Simulation summary

Compound; System; Method; Remark; Result
wurtzite-structure AlN containing 8.33 at.% calcium and 8.33 at.% hafnium relative to total cations; stress-free, one quasi-random Al40Ca4Hf4N48 cell, uniform polarization reversal through the layered hexagonal structure; r²SCAN; "the same calculation in r2SCAN+rVV10 missed its lab check; real films switch at far lower fields"; "forward-switching intrinsic E_c, from the steepest gradient of the energy–polarization path 25.0 MV/cm; intrinsic coercive field from the maximum slope of the switching path, backward 23.0 MV/cm"
amorphous InGaZnO4 (cooled at 3 K/ps); "O atom (bonded to 1 In, 1 Ga and 1 Zn; to 2 In, 1 Ga and 1 Zn without the defect; 2.02 Å from the defect) at an O vacancy (charge +2; the missing O was bonded to 2 In, 1 Ga and 1 Zn; nearest metals In at 2.0 Å, Zn at 2.1 Å, Ga at 2.3 Å, In at 2.8 Å and In at 2.8 Å)"; r²SCAN; "such values missed their lab check; a learned potential made the glass; includes a lasting rearrangement of the glass"; "¹⁷O quadrupolar coupling constant C_Q -2.53 MHz; η (EFG) 0.82"
intermediate in the aqueous cleavage of the Si-N bond of Si(OH)3-NHSi(OH)3 (a cluster model of silicon nitride) by H3PO4; "3 further explicit waters, etchant at 1 mol/L, associative path; at this point: adduct"; B3LYP-D4/C-PCM; -; Si–N(leaving group) distance 2.033 Å
the reaction MoCl4* + H* → MoCl3* + HCl* on Si-terminated hexagonal MoSi2(10-11); -; rev-vdW-DF2; "this method puts whole depositions too far uphill; the surface itself rearranges"; reaction energy at infinite separation of the adsorbed species 0.46 eV
the gas-phase dissociative ionization e⁻ + AlH2(OSiMe3) → AlH(OSiMe3)⁺ (rearranged) + H + 2 e⁻; -; r2SCAN-D4//ωB97X-D3(BJ); not checked against measurements; thermochemical reaction threshold ΔE(0 K) 9.89 eV
the aqueous cleavage of the Si-Br bond of SiH3-Br by water (helped by HF); 3 further explicit waters, etchant at 1 mol/L, associative path; LC-ωPBE-D3(BJ)/SMD//B3LYP-D4; "this method missed its lab check; no saddle was found, so a constrained structure stands in for it"; ΔG of TS1 for Si-O bond formation at 25 °C with respect to the separate reactants 29.6 kJ mol⁻¹
SiH₂ on the Si/Ti-terminated C54 TiSi₂(131) surface (a < b < c setting); -; r2SCAN+rVV10//rev-vdW-DF2; the same calculation in rev-vdW-DF2 missed its lab check; ΔE_f [SiH₄(g)/H₂(g) reference] -1.40 eV
amorphous Ga-Zn oxide (Ga:Zn = 1:1); O atom (bonded to 2 Ga and 1 Zn at 1.86 to 1.96 Å), defect-free, quenched sample 2; r²SCAN; "such values missed their lab check; a learned potential made the glass"; "¹⁷O quadrupolar coupling constant C_Q 4.87 MHz; η (EFG) 0.71"
one Co atom adsorbed on clean p(2×2)-reconstructed Ge(100) with asymmetric dimers; including any reaction with the surface; PBEsol; "the same calculation in r2SCAN+rVV10 missed its lab check; an atom lies within the surface; it reacts with the surface, and a lower structure may well be missing"; energy required to remove the adatom from the surface to vacuum as a free atom 4.77 eV
Ia-3 In₂O₃ with 9.5×10²⁰ W atoms/cm³ occupying 3.12% of the In positions; periodic array of neutral dopants, site beside 6 O, at the undoped r2SCAN lattice, site symmetry 2, no spin-orbit coupling; TASK on r2SCAN geometries; "not checked against measurements; another form is close in energy, and other methods may prefer it"; "total magnetic moment per dopant 2.09 Bohr magnetons; atom-resolved magnetic moment M(W) 1.63 Bohr magnetons; spin moment on the atoms adjacent to W -0.09 Bohr magnetons"
isolated neutral P–Nb atom pair; lowest electronic state found; scalar-relativistic r2SCAN; -; "energy gap between the two lowest electronic configurations found at 1.8 Å 0.24 eV; energy gap between the two lowest electronic configurations found at 2 Å 0.27 eV"
W (110), bare; trichloro(propyl)silane adsorbed, 1.13 nm² cell; transition-state theory on r2SCAN+rVV10; -; "Arrhenius E_des for intact molecular desorption at 250 °C 0.92 eV; log10(A_des / s⁻¹) for molecular desorption at 250 °C 17.6; log10 of the molecular desorption rate constant in s⁻¹ at 150 °C 6.6; log10 of the molecular desorption rate constant in s⁻¹ at 250 °C 8.7; log10 of the molecular desorption rate constant in s⁻¹ at 350 °C 10.1; log10 of the molecular desorption rate constant in s⁻¹ at 450 °C 11.1"